NO adsorbed on hydroxylated monoclinic HfO2(-111), with 2.3 terminal OH, 2.3 bridging OH and 2.3 H2O per nm², coverage 0.76 per nm², intact; r²SCAN+rVV10; shortest bond from adsorbate N to surface Hf: 2.45 Å; largest change in N-O bond length on adsorption: -0.001 Å